First-principles data

PBEsol gives RbPS3 (#71) a bulk modulus of 10 GPa.
PBEsol predicts that Sc2TeS2 (#9) has a highest zone-centre vibration of the computed cell of 328.1 cm⁻¹ and an energy of mixing from Sc2S3 and Sc2Te3 in the C2/c structure of 59.31 meV/atom.
r2SCAN predicts that Zn3V2Nb (#12) (using the NbV2Al3 cell parameters) (remark: without LO-TO splitting) has a highest zone-center phonon of 256 cm-1.
r2SCAN+SOC gives AlW (#2) (using the WPt cell parameters) a density of states within about 0.4 eV of the Fermi level of 0.462 states/eV per atom.
PBEsol+D3 gives BiAlO4 (#65) (remark: doubtful: the gap is so narrow that the bands may be crossed or inverted) a theoretical smallest direct gap of 0.031 eV.
HSEsol predicts that rock-salt zirconium carbide (ε_[111] = -1%, uniaxial) (remark: without LO-TO splitting) has a highest zone-center phonon of 434 cm-1. Measurements on unstrained ZrC (Fm-3m) find a zone-centre TO phonon of 13 THz (zone-centre optical mode, TO and LO not distinguished).
PBEsol predicts that Lu2MgC2 (#164) has a volume of 14.8 Å³/atom.
vdW-DF2 gives BiSb3SeTe5 (#160) a volume of 37.3 Å³/atom.
PET-MAD-S 1.6+D3(BJ) (machine-learned potential) gives ZnHgCd2S4 (#156) a formation energy of -0.73 eV/atom.
HSE06 predicts that Mg2LaPd2 (I4/mmm) has a volume of 21.7 Å³/atom.
PBEsol predicts that Ti5Sc (#189) (using the ScZr5 cell parameters) has a lowest optical phonon at the zone centre (negative if imaginary) of -77.65 cm⁻¹.
vdW-DF-cx gives AlB4N5 (#119) (pressurized to 7.5 GPa) a theoretical smallest direct gap of 3.687 eV.